r2SCAN meta-GGA run on Sc6CoGe2 (P-62m) finished: mean atomic volume = 20.0 Å3/atom
r2SCAN+U run on LiCrSi2O6 (C2/c) finished: computed direct band gap = 3.71 eV
r2SCAN meta-GGA run on KLi2As(011) (Pmmn) finished: surface formation energy = 0.39 J/m²
r2SCAN meta-GGA run on Zr2NiGe (P2_1/m) finished: formation enthalpy = -0.70 eV per atom
r2SCAN meta-GGA run on NiAs-type BaO finished: mass per unit volume = 6.20 g/cm3, signed distance to the hull of all other phases (positive above) = 15 meV/atom, cohesive energy = 5.18 eV per atom [measured: BaO (Fm-3m): density 5.992 g/cm³, cohesive energy 5.12 eV per atom (atomization enthalpy at 298 K, from measured heats, thermochemical cycle)]
r2SCAN meta-GGA run on La2Mn3Cu9As7(11-21) (P-6) finished: surface formation energy = 0.95 J/m²
r2SCAN+rVV10 run on Cr2VTe4 (C2/m) finished: max. atomic moment = 3.31 μB, magnetic polarization J = 0.61 T, absolute spin polarisation at the Fermi level = 98 %, energy advantage of parallel spin alignment over the best alternative arrangement = 12 meV per magnetic atom
r2SCAN meta-GGA run on Hf2Mn3Ni (R-3m) finished: mean atomic volume = 15.5 Å3/atom
derived from diffusion Monte Carlo on cohesion (with LDA's fixed nodes) and from the RPA on formation and cohesion (on r2SCAN's orbitals) run on Ca2Si5N8 (Cc) finished: RPA underbinding in the cohesive energy = 0.24 eV per atom
G₀W₀@HSE06 run on Mn2V3O8 (C2/m) finished: minimum direct quasiparticle gap within a single spin channel (G_0W_0, HSE06 starting point) = 2.66 eV, CBM exchange splitting (G0W0, HSE06 starting point) = 0.00 eV, G₀W₀(HSE06) fundamental gap = 2.58 eV, splitting between majority- and minority-spin valence band edges in HSE06-based G0W0 = 0.00 eV
Boltzmann equation in r2SCAN run on olivine Mg2SiO4, temperature: 300 finished: lattice thermal conductivity (κ_xx + κ_yy + κ_zz)/3 at 300 K (r2SCAN, BTE) = 10.86 W m⁻¹ K⁻¹, smallest principal value of the lattice thermal conductivity tensor at 300 K from the Boltzmann transport equation with r²SCAN = 6.54 W m⁻¹ K⁻¹, r2SCAN Boltzmann-transport lattice thermal conductivity anisotropy (highest/lowest direction) at 300 K = 2.14, ⟨Γ/ω⟩ (phonon BTE, r2SCAN, 300 K) = 1.18 %, relative coherence contribution to the lattice thermal conductivity at 300 K (BTE, r2SCAN) = 4.78 % [measured: thermal conductivity 5.12 W/(m K) (forsterite)]
r2SCAN meta-GGA run on Fe2CoB2 (P4/mbm) finished: net spin moment = 1.25 μB/atom
r2SCAN meta-GGA run on Mg2RhCu3(21-31) (R-3m) finished: surface formation energy = 1.53 J/m²
HSE06 hybrid DFT run on TlCuMnS2 (I-4m2) finished: computed direct band gap = 2.14 eV
r2SCAN+rVV10 run on AgAlSeS (Pmm2) finished: net spin moment = 0.00 μB/atom
r2SCAN meta-GGA run on ScTi2N3 (P-3m1) finished: shear modulus G = 190.3 GPa, elastic modulus (E) = 461 GPa
HSE06 hybrid DFT run on Ca4AsBr5 (Cmmm) finished: computed energy band gap = 2.79 eV
r2SCAN meta-GGA run on Ba2Si5N8 (Pmn2_1) finished: formation enthalpy = -1.37 eV per atom
r2SCAN meta-GGA run on La2Mn2O3S2 (I4/mmm) finished: magnetic polarization (J = μ_0M) from r2SCAN = 0.00 T
r2SCAN+rVV10 run on ZnIn2SnP4 (I-4) finished: mass per unit volume = 4.67 g/cm3, signed distance to the hull of all other phases (positive above) = 3 meV/atom, cohesive energy = 3.38 eV per atom
DFT (PBEsol) run on rock-salt ThP finished: formation enthalpy = -1.56 eV per atom [measured: formation enthalpy -361.3 kJ/mol, or -1.872 eV/atom (298 K, relative to white phosphorus)]
r2SCAN meta-GGA run on TaFeSi2 (Pbam) finished: computed energy band gap = 0.00 eV
r2SCAN meta-GGA run on Ni2TaGa (Fm-3m) finished: mass per unit volume = 11.77 g/cm3, signed distance to the hull of all other phases (positive above) = 37 meV/atom, cohesive energy = 5.39 eV per atom, DOS at the Fermi level = 0.48 per eV per atom
r2SCAN+U+rVV10 run on Al2VO5 (C2/c) finished: max. atomic moment = 0.79 μB, magnetic polarization J = 0.00 T, energy advantage of parallel spin alignment over the best alternative arrangement = -2 meV per magnetic atom
PBEsol+DMFT at 600 K with a fixed double counting, paramagnetic run on MnCoGa (P-3m1), double counting: fixed, bands: pbesol, kelvin: 600 finished: paramagnetic DMFT band gap = 0.0 eV, DMFT long-time local moment along one axis in the paramagnetic state, maximum over sites = 3.40 μB, largest DMFT instantaneous local moment m_inst along the spin quantisation axis = 3.59 μB
the RPA on formation and cohesion (on r2SCAN's orbitals) run on Ta5Sn (Cmmm) (remark: from white Sn) finished: RPA-calculated E_form = -0.07 eV per atom
r2SCAN meta-GGA run on Fe5Ni7 (P4/mmm) finished: formation enthalpy = -0.11 eV per atom
r2SCAN meta-GGA run on Mn3Se2S4 (Pbca) finished: mass per unit volume = 4.22 g/cm3, signed distance to the hull of all other phases (positive above) = 87 meV/atom, cohesive energy = 3.62 eV per atom
r2SCAN+DMFT at 600 K with a fixed double counting, paramagnetic run on TiCoNi2 (Amm2) finished: paramagnetic DMFT band gap = 0.0 eV, mass renormalisation factor within DMFT = 1.49, linear specific-heat coefficient γ (DMFT, per f.u.) = 12.6 mJ/(mol K²), largest DMFT instantaneous local moment m_inst along the spin quantisation axis = 1.59 μB, DMFT long-time local moment along one axis in the paramagnetic state, maximum over sites = 0.33 μB
r2SCAN meta-GGA run on HfTiC2 (I41/amd) finished: bulk modulus K = 249 GPa
r2SCAN meta-GGA run on NbVCr (Imma) finished: mean atomic volume = 14.4 Å3/atom
the RPA on a second structure type (on r2SCAN's orbitals) run on LiAlTe2 (I-42d) finished: RPA relative energy of the α-NaFeO2-type phase = 122 meV/atom, abs(ΔE_RPA) relative to the alpha-NaFeO2-type phase = 122 meV/atom